Simulation summary

DFT-PBEsol gives orthorhombic MgZnLa2In2 (Immm) a ΔHf of -0.3 eV per atom.
PET-MAD-S 1.6 (machine-learned potential) gives orthorhombic Sc5Bi4Te (Immm) a ΔHf of -1.0 eV per atom.
DFT (r2SCAN) predicts that tetragonal KLaSn2O6 (I-42m) ((001)-plane biaxial strain: +2%, cell clamped out of plane) has a computed energy band gap of 2.0 eV.
DFT (r2SCAN) predicts that stannite copper cadmium germanium selenide (-1% (001) biaxial strain) has an out-of-plane strain normal to (001) of 1.331 %.